Calculated properties

We ran r²SCAN on Ga2Zn4Zr3 in C2/m and found that its CIELAB lightness L* is 75, its CIE a* is 1, its CIELAB b* is 7 and its C* value in CIELAB color space is 7.

When Mn2CoB2 in Cmmm is calculated with r²SCAN, the CIELAB lightness L* is 77, the CIE a* is 0.00, the CIELAB b* is 4 and the C* value in CIELAB color space is 4.

We ran r2SCAN+rVV10 on Bi3P in R3m and found that its CIELAB lightness L* is 88, its CIE a* is -2, its CIELAB b* is -2 and its C* value in CIELAB color space is 4.

We ran r²SCAN on La4RhPt in P21/m and found that its CIELAB lightness L* is 79, its CIE a* is 1, its CIELAB b* is 8 and its C* value in CIELAB color space is 8.

When Zn5Cu6Hf in Cmmm is calculated with r²SCAN, the CIELAB lightness L* is 84, the CIE a* is -1, the CIELAB b* is 2 and the C* value in CIELAB color space is 2.

When Sn2Pd2Mg2Sr in R-3m is calculated with r²SCAN, the CIELAB lightness L* is 72, the CIE a* is 13, the CIELAB b* is 24 and the C* value in CIELAB color space is 27.

When Hf4SrS8 in R-3m is calculated with r²SCAN, the CIELAB lightness L* is 49, the CIE a* is 2, the CIELAB b* is -20 and the C* value in CIELAB color space is 20.

We ran r²SCAN on Hf6MoIn5 in Cmmm and found that its CIELAB lightness L* is 77, its CIE a* is 0.00, its CIELAB b* is 0.00 and its C* value in CIELAB color space is 0.00.

We ran r²SCAN on Sc3Hf2Cu3 in Immm and found that its CIELAB lightness L* is 75, its CIE a* is 0.00, its CIELAB b* is 6 and its C* value in CIELAB color space is 6.

When Rh2ZrIn in Fm-3m is calculated with r²SCAN, the CIELAB lightness L* is 69, the CIE a* is 4, the CIELAB b* is -8 and the C* value in CIELAB color space is 9.

When Mo5N6 in P63/mcm is calculated with r²SCAN, the CIELAB lightness L* is 74, the CIE a* is 3, the CIELAB b* is 8 and the C* value in CIELAB color space is 9.

We ran r²SCAN on Zn15Mg2Y2 in R-3m and found that its CIELAB lightness L* is 84, its CIE a* is -1, its CIELAB b* is -3 and its C* value in CIELAB color space is 3.

When RhNb8Ta2 in C2/m is calculated with r²SCAN, the CIELAB lightness L* is 83, the CIE a* is 2, the CIELAB b* is 5 and the C* value in CIELAB color space is 5.

We ran r²SCAN on NiHfAs in Pnma and found that its CIELAB lightness L* is 75, its CIE a* is 1, its CIELAB b* is 3 and its C* value in CIELAB color space is 3.

When ZnCo8 in I4/mmm is calculated with r²SCAN, the CIELAB lightness L* is 84, the CIE a* is 0.00, the CIELAB b* is 6 and the C* value in CIELAB color space is 6.

We ran r²SCAN on CrCoPt2 in P4/mmm and found that its CIELAB lightness L* is 84, its CIE a* is 0.00, its CIELAB b* is 1 and its C* value in CIELAB color space is 1.

We ran r²SCAN on Al5CuIr4 in P4/mmm and found that its CIELAB lightness L* is 77, its CIE a* is 1, its CIELAB b* is 6 and its C* value in CIELAB color space is 6.

When Ca3Pd2Zn3 in Cmcm is calculated with r²SCAN, the CIELAB lightness L* is 85, the CIE a* is -1, the CIELAB b* is 5 and the C* value in CIELAB color space is 5.

We ran r²SCAN on Sr4PdIn3 in Pmm2 and found that its CIELAB lightness L* is 76, its CIE a* is 7, its CIELAB b* is 3 and its C* value in CIELAB color space is 7.

We ran r²SCAN on Al3Ga3La2 in Pm and found that its CIELAB lightness L* is 83, its CIE a* is 1, its CIELAB b* is 3 and its C* value in CIELAB color space is 3.

When In2Cu3Ba in Cmcm is calculated with r²SCAN, the CIELAB lightness L* is 82, the CIE a* is 2, the CIELAB b* is 3 and the C* value in CIELAB color space is 4.

We ran r²SCAN on GaIrRhSc in F-43m and found that its CIELAB lightness L* is 75, its CIE a* is 8, its CIELAB b* is 6 and its C* value in CIELAB color space is 10.

We ran r²SCAN on Ga4In4Mg in I4/mmm and found that its CIELAB lightness L* is 96, its CIE a* is 0.00, its CIELAB b* is 0.00 and its C* value in CIELAB color space is 0.00.

We ran r²SCAN on Zn3NaK4F12 in Im-3m and found that its CIELAB lightness L* is 19, its CIE a* is 1, its CIELAB b* is -12 and its C* value in CIELAB color space is 12.

When HfZrCS in P63mc is calculated with r²SCAN, the CIELAB lightness L* is 73, the CIE a* is 2, the CIELAB b* is 7 and the C* value in CIELAB color space is 7.

When LaCu2AlGe in P4/nmm is calculated with r²SCAN, the CIELAB lightness L* is 74, the CIE a* is 1, the CIELAB b* is 1 and the C* value in CIELAB color space is 1.

When Co4MoTa in F-43m is calculated with r²SCAN, the CIELAB lightness L* is 81, the CIE a* is 1, the CIELAB b* is 1 and the C* value in CIELAB color space is 1.

We ran r²SCAN on Al2Rh3Hf in P4/mmm and found that its CIELAB lightness L* is 78, its CIE a* is -2, its CIELAB b* is 10 and its C* value in CIELAB color space is 10.

We ran r²SCAN on Zn2Au2Ba in I4/mmm and found that its CIELAB lightness L* is 86, its CIE a* is 1, its CIELAB b* is 2 and its C* value in CIELAB color space is 2.

We ran r²SCAN on RhNi2Ti in P4/mmm and found that its CIELAB lightness L* is 86, its CIE a* is -1, its CIELAB b* is 0.00 and its C* value in CIELAB color space is 1.

We ran r²SCAN on GaCuSrSi2 in I-4m2 and found that its CIELAB lightness L* is 77, its CIE a* is -5, its CIELAB b* is -3 and its C* value in CIELAB color space is 6.

We ran r²SCAN on In2MgSr in P4/mmm and found that its CIELAB lightness L* is 82, its CIE a* is 7, its CIELAB b* is -1 and its C* value in CIELAB color space is 8.